Simulation summary

Q: What does r2SCAN molecular dynamics give for the recoil ejection of P from the surface of clean GaP(110) surface (11.29 eV P recoil perpendicular to and away from the surface, site 2.13 Å below the outermost atom, 4 P–Ga surface bonds, cell area 1.25 nm², 0 K, one run)?
A: The site-projected magnetic moment of the P (atomic spheres) at 6.54 fs is 0.00 Bohr magnetons, the site-projected magnetic moment of the P (atomic spheres) at 13.72 fs is 0.00 Bohr magnetons, the site-projected magnetic moment of the P (atomic spheres) at 21.58 fs is 0.00 Bohr magnetons, the site-projected magnetic moment of the P (atomic spheres) at 30 fs is 0.26 Bohr magnetons, the site-projected magnetic moment of the P (atomic spheres) at 41.14 fs is 0.42 Bohr magnetons and the site-projected magnetic moment of the P (atomic spheres) at 52.16 fs is 0.30 Bohr magnetons.